Calculated properties

[PET-OMAD-S (machine-learned potential)] AlInB4SbAs5 [Cm, monoclinic]: transverse speed of sound in a polycrystal = 3.197 km/s, elastic Debye temperature = 405.8 K
[r2SCAN] Sb4Se3Te3, neutral tellurium-site vacancy (V_Te) (site 1 of 3) in a sheet, periodic cell with 20 atoms: height between the outermost atoms = 7.230 Å, mean outward shift of the defect site's first shell of neighbours = -0.161 Å, largest shift of a host atom = 0.426 Å
[r2SCAN] LaCuCdAs2 [P3m1, trigonal], neutral lanthanum-site vacancy (V_La), relative to the pure elements, supercell of 45 atoms (remark: doubtful): formation energy = 5.48 eV
[PET-OMat-S+D3(BJ) (machine-learned potential)] Sn2SSe3 [Pmn21, orthorhombic] (remark: without LO-TO splitting): highest zone-center phonon = 299 cm⁻¹
[PBEsol] PdAuAg4(010) slab [C2/m, monoclinic], film 4.1 angstroms in thickness: work function = 4.80 eV
[OFR2] HfFe4Ge6 [I-42m], (001) surface, 8.6 Å film (remark: doubtful: it includes the strain energy of another functional's geometry): surface energy = 2.00 J/m²
[HSE06] La2NiAgZn [P21/m], (010) surface, 4.5 Å film (remark: doubtful: it includes the strain energy of another functional's geometry): surface energy = 0.95 J/m²
[optPBE-vdW] Mg5Cu4Zn(110) slab [P4/mmm, tetragonal], film 8.8 angstroms in thickness: density of states within about 0.2 eV of the Fermi level = 0.330 states/eV per atom
[HSE06] Ca3Cu3Zn8 [C2/m, monoclinic], gallium dopant on a zinc site (Ga_Zn) (5-fold site), sublattice concentration 1/16: density of states within about 0.4 eV of the Fermi level = 0.355 states/eV per atom
[LDA] MgPbSSe(11-20) slab [P-6m2, hexagonal], film 10.0 angstroms in thickness: ionization energy = 5.27 eV
[HSE06] Ti3Ta2Ru4Co(110) slab [P4mm, tetragonal], film 4.3 angstroms in thickness: density of states within about 0.2 eV of the Fermi level = 0.626 states/eV per atom
[HSE06] Ag4Cu3Al [R3m], (11-20) surface, 4.2 Å film: computed band gap = 0.00 eV